Calculated properties

At the DD-PBE0 on r2SCAN geometries level, an interstitial Ge atom in a-SiC:H with 42% H (defect charge +2, EF at mid-gap, mean over cells (lowest-energy site in each)) (remark: not checked against measurements; the glass is a bond-switching model) shows a solution energy (against a free Ge atom) of 0.38 eV.

According to r2SCAN meta-GGA, Mg on Al's site in AuAl2 (Fm-3m) (remark: not checked against measurements) has a solution energy (against bulk Mg and bulk Al) of 0.09 eV.

At the RPBE on r2SCAN geometries level, Ga_Al in platinum dialuminide (PtAl2) (Fm-3m, cubic) (chemical-potential range limited by precipitation of the pure elements or by vacancies forming spontaneously, without other compounds as competing phases) (remark: not checked against measurements) shows a solution energy (Pt-rich, Ga from bulk Ga) of -0.87 eV and a solution energy (Al-rich, Ga from bulk Ga) of 0.44 eV.

According to HSE06 on r2SCAN geometries, Rh_i in amorphous Si4O5N2 (charge state 0, ground-state site in each structural model, averaged over models) (remark: not checked against measurements; a learned potential made the glass) has a solution energy (against a free Rh atom) of -2.98 eV.

At the PBEsol on r2SCAN geometries level, an extra Rh atom in amorphous ZrO2 (charge -1, Fermi level at mid-gap, mean over cells' lowest sites) (remark: not checked against measurements; a learned potential made the glass) shows a solution energy (against bulk Rh) of 3.05 eV and a solution energy (against a free Rh atom) of -3.62 eV.

According to optB86b-vdW on r2SCAN geometries, Cd on B's site in TiB2 (P6/mmm) (remark: not checked against measurements; may not be converged with the cell's size) has a solution energy (against bulk Cd and bulk B) of 8.15 eV.

At the PBEsol on r2SCAN geometries level, Zr_Ti in titanium monosilicide (TiSi) (Pnma, orthorhombic) (chemical-potential range limited by precipitation of the pure elements or by vacancies forming spontaneously, without other compounds as competing phases) (remark: not checked against measurements) shows a solution energy (Ti-rich, Zr from bulk Zr) of -0.04 eV and a solution energy (Si-rich, Zr from bulk Zr) of -1.74 eV.

At the RPBE on r2SCAN geometries level, Os_i in Ti2CN (I4_1/amd, tetragonal) (alloy with ordered site occupancies) (remark: not checked against measurements) shows a solution energy (against bulk Os) of 9.42 eV.

According to r2SCAN meta-GGA, Cr_W in wolfram (W) (Pm-3n, cubic) (lowest-energy inequivalent site) (remark: not checked against measurements) has a solution energy (against bulk Cr) of 0.57 eV.

At the r2SCAN meta-GGA level, Y_Ta in elemental tantalum (Ta) (Im-3m, cubic) (remark: not checked against measurements; may not be converged with the cell's size) shows a solution energy (against bulk Y) of 2.07 eV.

At the DD-PBE0 on r2SCAN geometries level, an extra Ir atom in amorphous GeSe (charge 0, mean over cells' lowest sites) (remark: not checked against measurements; a learned potential made the glass; charge or spin leaves the guest in some cells; an electronic state is unsure) shows a solution energy (against a free Ir atom) of -7.54 eV.

At the RPBE on rescaled r2SCAN geometries level, Ar trapped at a vacancy of Si in ruthenium monosilicide (RuSi) (Pm-3m, cubic) (Ar neighbors: 8 Ru + 6 Si, incl. vacancy formation energy, μ(Ar) from Ar(g), μ(Si) from elemental Si) (remark: not checked against measurements) shows a solution energy (without zero-point energy) of 7.57 eV and a solution energy (with zero-point energy from r2SCAN) of 7.62 eV.

According to RPBE on r2SCAN geometries, Pt_Al in Ni2Al3 (P-3m1, trigonal) (lowest of the nonequivalent sites, elemental-reference or zero-vacancy-energy bounds for the rich limits, equilibrium with other compounds disregarded) (remark: not checked against measurements) has a solution energy (Ni-rich, Pt from bulk Pt) of -0.58 eV and a solution energy (Al-rich, Pt from bulk Pt) of 0.41 eV.

According to r2SCAN+rVV10, one Xe atom in normal-density SiO2 continuous random network generated by bond switching (at the minimum-energy site of one simulation cell, centre 3.22 Å from the closest atom of the guest-free glass, closest contact Xe···O = 3.28 Å) (remark: not checked against measurements; the glass is a bond-switching model) has a solution energy (from the free gas, negative if bound) of -0.35 eV and a zero-point correction to the solution energy of 0.01 eV.

At the PBEsol on r2SCAN geometries level, interstitial Ta in ZrC (Fm-3m) (remark: not checked against measurements) shows a solution energy (against bulk Ta) of 8.65 eV.

According to r2SCAN meta-GGA, Hf on Si's site in NbSi2 (P6222) (rich limits set by the pure elements or spontaneous vacancies, ignoring other compounds) (remark: not checked against measurements) has a solution energy (Nb-rich, Hf from bulk Hf) of 0.84 eV and a solution energy (Si-rich, Hf from bulk Hf) of 1.64 eV.

At the HSE06 on r2SCAN geometries level, an interstitial Be atom in porous organosilicate glass (SiCOH) with two methyls per three Si atoms (defect charge +1, EF at mid-gap, mean over cells (lowest-energy site in each)) (remark: not checked against measurements; the glass is a bond-switching model) shows a solution energy (against a free Be atom) of -2.00 eV.

At the r2SCAN meta-GGA level, Mn_i in dipalladium silicide (Pd2Si) (P-62m, hexagonal) (remark: not checked against measurements) shows a solution energy (against bulk Mn) of 0.19 eV.

According to PBEsol on rescaled r2SCAN geometries, interstitial N in Ti5Si3 (P63/mcm) (most stable site, N next to 6 Ti, N taken from N2 gas) (remark: not checked against measurements) has a solution energy (without zero-point energy) of -4.06 eV and a solution energy (with zero-point energy from r2SCAN) of -4.05 eV.

At the RPBE on r2SCAN geometries level, Rh_i in tantalum(III) nitride (TaN) (P-62m, hexagonal) (remark: not checked against measurements; may not be converged with the cell's size; it pushes an atom of N off its site) shows a solution energy (against bulk Rh) of 6.72 eV.

According to r2SCAN meta-GGA, V on Ti's site in TiC (Fm-3m) (remark: not checked against measurements) has a solution energy (against bulk V and bulk Ti) of 0.77 eV.

According to PBEsol on r2SCAN geometries, Cd_i in tantalum(IV) carbide (TaC) (Fm-3m, cubic) (remark: not checked against measurements; it pushes an atom of C off its site) has a solution energy (against bulk Cd) of 11.80 eV.

At the PBEsol on r2SCAN geometries level, Pd_N in TiAlN2 (I4_1/amd, tetragonal) (alloy with ordered site occupancies) (remark: not checked against measurements) shows a solution energy (against bulk Pd and N2) of 8.09 eV.

According to optB86b-vdW on r2SCAN geometries, Co on Sc's site in ScAl (Pm-3m) (rich limits set by the pure elements or spontaneous vacancies, ignoring other compounds) (remark: not checked against measurements; may not be converged with the cell's size) has a solution energy (Sc-rich, Co from bulk Co) of 0.86 eV and a solution energy (Al-rich, Co from bulk Co) of -0.09 eV.